Computed values

At the HSE06 level, a substitutional silicon impurity at the zirconium site paired with a substitutional calcium impurity at the zirconium site in m-zirconium oxide shows a binding energy (positive if they attract) (Ca_Zr(-2) + Si_Zr(0) → Ca_Zr–Si_Zr(-2)) of 0.58 eV.
At the r2SCAN level, the (110) facet of double perovskite Ba2NbO6Tm (outermost layer 2 O, subsurface Ba2TmNbO2) shows an outer atoms move out from slab middle (O) of -0.15 Å.
At the r²SCAN+rVV10 with HSE06 band edges level, a substitutional fluorine impurity at the tellurium site in AsSbSe2Te (space group R3m) (in the growth that favours it most) (remark: further charges may be stable) shows a formation energy with Fermi level in mid gap of 1.21 eV.
At the r2SCAN level, the (110) surface of ScRh3 (space group Pm-3m) (ending in half a plane of Rh over ScRh) shows a tensile surface stress averaged over directions of 1.9 N/m.
According to HSE06, the (110) facet of GeKNaO3 (space group Pna2_1) (outermost layer Na, subsurface KO, from the bulk band edges) has an ionization potential of 5.61 eV.
At the r²SCAN+U level, the (100) facet of pyroxmangite (manganese(II) metasilicate) (outermost layer O (out of MnO3), subsurface Mn (out of MnO), O (out of MnO), MnO2 (out of MnO3) and Si) shows an outer atoms move out from slab middle (O) of 0.00 Å.
According to r²SCAN+rVV10 with HSE06 band edges, Mg on La's site in La3CuSnSe7 (space group P63) (remark: further charges may be stable) has a unpaired electrons (charge 0) of 1 and a unpaired electrons (charge -1) of 0.00.
According to r2SCAN, the (001) facet of thorium gold silicide ThAu2Si2 (space group I4/mmm) (outermost layer half a layer of Au, subsurface Si) has a tensile surface stress averaged over directions of 0.7 N/m.